{"formula": "PtIn2", "sg": "Fm-3m", "case": "(311) surface, 9.6 Å film", "xc": "LDA", "remark": "doubtful: it includes the strain energy of another functional's geometry", "surface energy per unit area [J/m²]": 1.44}
{"formula": "Mg3RhCu2", "sg": "P4/mmm", "case": "(110) surface plane, 6.6 Å film", "xc": "PET-OMAD-S (machine-learned potential)", "surface energy per unit area [J/m²]": 1.25}
{"formula": "Sc4NS", "sg": "C2/m", "case": "(010) surface plane, 8.4 Å film", "xc": "BEEF-vdW", "remark": "doubtful: it includes the strain energy of another functional's geometry", "surface energy per unit area [J/m²]": 1.44}
{"formula": "Al2B3As3Sb2", "sg": "Imm2", "case": "(010) surface plane, 7.5 Å film", "xc": "rev-vdW-DF2", "remark": "doubtful: it includes the strain energy of another functional's geometry", "surface energy per unit area [J/m²]": 0.85}
{"formula": "Co", "sg": "P6/mmm", "case": "(10-11) surface, 9.8 Å film", "xc": "HSE06", "remark": "doubtful: it includes the strain energy of another functional's geometry", "surface energy per unit area [J/m²]": 0.53, "observed": "Co (Fm-3m): mean surface energy = 1.95 J/m² (solid-vapour, near melting point)"}
{"formula": "SrCaTe4", "sg": "P4/nbm", "case": "(100) surface plane, 6.8 Å film", "xc": "LDA", "remark": "doubtful: it includes the strain energy of another functional's geometry", "surface energy per unit area [J/m²]": 0.57}
{"formula": "Pb6S5", "sg": "C2/m", "case": "(110) surface plane, 11.8 Å film", "xc": "N12", "remark": "doubtful: it includes the strain energy of another functional's geometry", "surface energy per unit area [J/m²]": 0.20}
{"formula": "MnGaSi", "sg": "I4/mmm", "case": "(101) surface plane, 8.7 Å film", "xc": "r2SCAN", "remark": "doubtful", "surface energy per unit area [J/m²]": 1.36}